HSE06 predicts that F_Se in ordered Mg0.5Zn0.5Se (P-4m2) (ordered alloy) has a nearest-neighbour F–Mg distance, charge state +1 of 1.90 Å, a Δr(F) from the lattice site, q = +1 of 0.86 Å, a nearest-neighbour F–Mg distance, charge state -1 of 1.88 Å and a Δr(F) from the lattice site, q = -1 of 1.38 Å.